Simulation summary

Compound, Symmetry, Theory, Plasma frequency [eV], Rms Fermi velocity [×10⁵ m/s], Resistivity times mean free path [×10⁻¹⁶ Ω m²], Lowest plasma frequency [eV], Highest plasma frequency [eV], Resistivity times mean free path along best axis [×10⁻¹⁶ Ω m²]
GaPd6Sc5, #71, DFT (r2SCAN), 4.52, 4.98, 12.7, 3.93, 5.34, 9.55
NaCe4S5, I4/m, DFT (r2SCAN), 2.99, 3.92, 22.8, 2.56, 3.70, 14.6
Ga3Ir2Sr4, #12, DFT (r2SCAN), 2.90, 4.14, 26.2, 2.13, 3.67, 16.9
Pt2YSi2, #69, DFT (r2SCAN), 5.06, 6.65, 14.0, 3.82, 6.04, 9.98
Zn3PdNi2, #123, DFT (r2SCAN), 6.38, 7.92, 10.5, 5.71, 7.55, 7.99
YMgZn2, P63/mmc, DFT (r2SCAN), 3.60, 5.92, 23.8, 2.88, 4.72, 14.2
Y2MnPt3Ge4, P-4m2, DFT (r2SCAN), 3.06, 4.90, 26.9, 2.74, 3.21, 25.3
FeRh2Si, #63, DFT (r2SCAN), 4.42, 4.71, 14.2, 3.35, 5.34, 7.98
Y3SnS6, Cmc21, DFT (r2SCAN), 1.10, 2.93, 136, 0.20, 1.89, 48.0
Ag3TeSe, R32, DFT (r2SCAN), 0.67, 1.64, 206, 0.48, 0.94, 123
Sr2Ag5Al5, Amm2, DFT (r2SCAN), 3.14, 5.33, 28.5, 2.99, 3.23, 27.7
Ga2Cu3, #12, DFT (r2SCAN), 8.28, 11.5, 8.59, 7.84, 8.68, 7.68
LaMg5In7, Imm2, DFT (r2SCAN), 4.67, 7.41, 17.7, 4.45, 4.85, 16.3
Ni3FeP2, #72, DFT (r2SCAN), 2.31, 3.12, 32.1, 1.92, 2.67, 24.8
GaScSr, #129, DFT (r2SCAN), 3.12, 4.91, 26.1, 0.52, 3.80, 17.6
Rh6WMg, #123, DFT (r2SCAN), 5.07, 4.14, 8.82, 4.94, 5.13, 8.75
Au5Mg2, #15, DFT (r2SCAN), 6.25, 10.1, 13.3, 5.70, 6.54, 12.2
Ca2Co2AlC, Immm, DFT (r2SCAN), 2.62, 3.02, 24.1, 0.84, 3.29, 16.8
Mg8Pt2Ge, C2/m, DFT (r2SCAN), 4.77, 7.43, 16.8, 4.28, 5.48, 12.5
Pu2Br5, #11, r²SCAN+rVV10, 0.41, 0.47, 160, 0.10, 0.61, 80.6
PdTi6C4, #63, DFT (r2SCAN), 2.87, 3.28, 21.1, 1.65, 3.95, 11.5
PtCo2Mo, #119, DFT (r2SCAN), 3.95, 3.96, 13.7, 3.36, 4.21, 11.8
Zr2YBa3O9, #164, DFT (r2SCAN), 1.40, 1.80, 47.5, 1.30, 1.45, 44.9
Y6Ru5Cu, Cmmm, DFT (r2SCAN), 4.52, 5.48, 14.3, 4.27, 4.80, 12.8